Calculated properties

Calculations on LaScO₃ (lanthanum scandate) (space group No. 12) (keeping the LaLuO₃ lattice) with DFT (PBE) yield an average nearest-neighbor distance of 2.189 Å and a mean distance d_avg of the 4 nearest atoms from the Sc site of 2.080 Å.

Calculations on W₄S₇Se (space group No. 156) ((0001) biaxial strain, ε_∥ = +1%, ε_⊥ = 0) with PBE+D3(BJ) yield an average nearest-neighbor distance of 2.426 Å, a distance from tungsten to the closest atom in its first coordination shell of 2.410 Å and a first-shell W bond distance (max.) of 2.529 Å.

With DFT (PBEsol), we obtain for a nanosheet of Sn₂CO₂ (in-plane strain: +6%, biaxial) an average nearest-neighbor distance of 2.057 Å, a vertical distance between the top and bottom atoms of 4.073 Å, a distance from tin to the closest atom in its first coordination shell of 2.029 Å and a first-shell Sn bond distance (max.) of 2.167 Å.

With DFT (PBEsol), we obtain for HfZrTi2Si4 (space group Pm) (+2.25% biaxial strain in the (010) plane, other dimensions held) an average nearest-neighbor distance of 2.557 Å, a distance from hafnium to the closest atom in its first coordination shell of 2.667 Å and a first-shell Hf bond distance (max.) of 2.907 Å.

With DFT (PBE), we obtain for a nanosheet of SbVTe₄ an average nearest-neighbor distance of 2.765 Å, a vertical distance between the top and bottom atoms of 3.430 Å, a cell parameter a of 3.754 Å, a lattice parameter b of 7.315 Å and a mean distance d_avg of the 3 nearest atoms from the Te site of 2.858 Å.

With DFT (r2SCAN), we obtain for Al₆RhIr (space group No. 187) (keeping the IrRhCu₆ lattice) an average nearest-neighbor distance of 2.566 Å and a mean distance d_avg of the 12 nearest atoms from the Al site of 2.585 Å.

With DFT (PBEsol), we obtain for NiIrRu₂ (space group No. 25) (uniaxially strained by +1.5% along [100], zero transverse strain) an average nearest-neighbor distance of 2.579 Å, a distance from iridium to the closest atom in its first coordination shell of 2.566 Å and a first-shell Ir bond distance (max.) of 2.724 Å.

With DFT (r2SCAN), we obtain for Ta₅B₂Si (space group No. 140) (keeping the V₅B₂Si lattice) an average nearest-neighbor distance of 2.186 Å and a mean radius of the first coordination shell around the tantalum site of 2.415 Å.